HSE06 on r2SCAN geometries gives a Ga atom (with a share of the trapped electrons; neighbours O at 1.87, 1.91, 2.09 and 2.10 Å; nearest metal Zn at 2.50 Å; 1.81 Å from the defect) at an O vacancy (charge 0; the missing O was bonded to 1 Ga and 3 Zn; nearest metals Zn at 1.7 Å, Ga at 1.8 Å, Zn at 2.2 Å, Zn at 3.3 Å and Zn at 3.5 Å) in low-density amorphous structure of InGaZnO4 at 5.53 grams per cubic centimetre (remark: such values missed their lab check; a learned potential made the glass; the sign means little, as η is near 1) a C_Q (e²qQ/h) of ⁷¹Ga of 15.1 MHz and an EFG asymmetry parameter η of 0.95.
DFT-HSE06 predicts that a complex of the hydrogen interstitial and aluminum incorporated on the silicon sublattice (H_i–Al_Si) in alpha-quartz O2Si (P3_221) (charge -1, spin 1/2, about C1 symmetry, nucleus: O with 1 Si at 1.57 Å and 1 Al at 1.73 Å, 2.24 Å from the atom with the most spin) (remark: this charge is never the stable one) has an atomic p spin population ρ_p (PAW sphere) of 0.026 electrons.